* Se2Te6TiZr3 (P2/m), +2% (001) biaxial strain, out-of-plane dimension fixed: HSE06+D3(BJ) average DOS within approximately ±0.4 eV of the Fermi level 0.206 states/eV per atom, strain energy per atom 6.073 meV atom⁻¹, avg. in-plane stress (+ = tension) 1.742 GPa
* ordered InP0.8Sb0.2 (I-4m2): GFN1-xTB (tight binding) (remark: without LO-TO splitting) highest-frequency Γ mode without LO–TO splitting 345 cm^-1
* Al2La2S (R-3m), lattice parameters set to La2Al2Se values: r²SCAN basal-plane resistivity due to electron-phonon scattering at 300 K 65.98 micro-ohm cm, phonon-induced electrical resistivity in the c direction at 300 K 64.69 micro-ohm cm, e-ph coupling constant 0.405, electronic mean free path ℓ at 300 K 5.340 nm
* Sc3InBi2O4 (Amm2): PBEsol heat of formation -2.20 eV/atom